Simulation summary

Q: What does DFT-PBEsol give for MgYCuP2 in P3m1?
A: The lowest ω_opt(Γ) (< 0 if imaginary) is 100.8 1/cm, the mean phonon thermal conductivity κ_ph at a temperature of 300 K is 2.627 W/mK, the κ_L perpendicular to c at 300 K is 3.230 W/mK, the c-axis lattice thermal conductivity at 300 K is 1.422 W/mK and the average κ_L at 300 K (isotopically pure) is 2.647 W/mK.